| Compound | Symmetry | Functional | Result | measured |
|---|---|---|---|---|
| NaPuF4 | P4/mmm | r2SCAN shifted to the HSE06 gap | ordinary refractive index at 589 nm 1.54; refractive index nc at 589 nm 1.52 | NaPuF4 (phase not stated): refractive index = 1.552 (middle principal value), refractive index = 1.523 (least principal value) |
| RhSbO4 | P21/c | r2SCAN shifted to the HSE06 gap | refractive index for 589 nm light polarised at an angle of 28° to the a-axis 2.40; real part of the refractive index for E ∥ b at 589 nm 2.43; refractive index (589 nm, 50° from c) 2.60 | - |